Computed values

| Crystal | Symmetry | System | Functional | Remark | Result |
|---|---|---|---|---|---|
| 4H-CSi | - | Al-on-Si substitution adjacent to a missing C atom, 4H polytype, charge 0, spin 1/2, on the hexagonal site of C and the quasi-cubic site of Si, about Cs symmetry, nucleus: C with 4 Si at 1.87 to 1.89 Å, 1.87 Å from the atom with the most spin | r2SCAN on HSE06 geometries | - | spin-up minus spin-down electron count in the atom's Voronoi cell 0.050 electrons |
| diamond cubic Si | #227 | substitutional N atom adjacent to a substitutional Pt atom, charge 0, spin 1/2, about C1 symmetry, nucleus: Si with 1 Pt at 2.34 Å and 3 Si at 2.35 to 2.40 Å, 2.34 Å from the atom with the most spin | PBEsol on HSE06 geometries | this charge is never the stable one; the isotropic part lacks core polarization | ²⁹Si a_iso -26.1 MHz; anisotropic ²⁹Si hyperfine constant b (A∥ = a + 2b) -5.65 MHz |
| short-circuited CoSi2(001)/AlN(0001)/CoSi2(001) capacitor with a wurtzite film and Co-terminated electrodes | - | 8 cation monolayers, fluorite-structured CoSi2 epitaxially strained to the film, atomically sharp interfaces, single domain | PBEsol with a finer k-mesh on r2SCAN+rVV10 geometries | the same calculation in HSE06 missed its lab check; an electrode reconstructed | Schottky barrier for electrons Φ_Bn (P away from the contact) 3.05 eV; φ_Bn at the interface where P points from the film into the electrode 1.78 eV; hole Schottky barrier height with polarization pointing away from the interface 1.13 eV; hole SBH at the interface on the head side of the polarization vector 2.40 eV |
| pristine (100) surface of TiN | - | reaction Ru(chd)(CO)3 → Ru(chd)(CO)2* + CO* (Ru(chd)(CO)3 = tricarbonyl(1,3-cyclohexadiene)ruthenium) at a full inhibitor layer of acetylacetone (enol) (bound by Hacac → C5H7O2* + ½ H2; 3.4 per nm²), 1.78 nm² surface unit cell | rev-vdW-DF2//r2SCAN+rVV10 | not checked against measurements; from a constrained structure, not a true saddle; its electronic state is in doubt | barrier height measured from the adsorbed state 3.54 eV |
| Co(iPr-dad)2 adsorbed on Al/Co-terminated CoAl(110) | - | iPr-dad: 1,4-diisopropyl-1,4-diazabutadiene | detailed balance with unit sticking on rev-vdW-DF2 | this method missed its lab check on binding energies | log10 of the desorption rate constant in s⁻¹ at 200 °C 0.7; log10 of the desorption rate constant in s⁻¹ at 300 °C 4.6; log10 of the desorption rate constant in s⁻¹ at 400 °C 7.3 |
| aqueous reaction Si(OH)2NH(SiH2NH)2 (ring cluster model of silicon nitride) + H3O⁺ with acid hydrolysis of the Si–N bond at Si(OH)2-NH | - | 3 additional explicit water molecules, 1 M etchant, associative mechanism | LC-ωPBE-D3(BJ)/SMD//B3LYP-D4 | this method missed its lab check; in ωB97M-V/SMD it lies below a neighboring minimum, so is no barrier from that side | G(TS2, 2 H transfers) − G(separated reactants) at 25 °C 32.0 kJ mol⁻¹; ΔG(TS3, Si–N cleavage) vs. separated reactants at 25 °C 44.5 kJ mol⁻¹ |
| orthorhombic NiScSn | #62 | structure optimized with r2SCAN, axes chosen so that c > a > b | DFT (PBEsol) | - | specific Sharvin conductance, (111) plane 0.464 ×10¹⁵ S/m² |
| CH3OH* → CH2OH* + H* on the Si-terminated TaSi2(10-12) surface | - | - | harmonic transition-state theory on r2SCAN+rVV10//rev-vdW-DF2 | the same calculation in rev-vdW-DF2 missed its lab check on barriers | log₁₀ of the forward rate constant k_f (s⁻¹) at 200 °C -0.4; log₁₀ of the forward rate constant k_f (s⁻¹) at 300 °C 1.9; log₁₀ of the forward rate constant k_f (s⁻¹) at 400 °C 3.6; log10 of the reverse rate constant in s⁻¹ at 300 °C, per site at unit coverages -1.9; common logarithm of the reaction probability per molecule striking the surface from the gas at 300 °C -9.0 |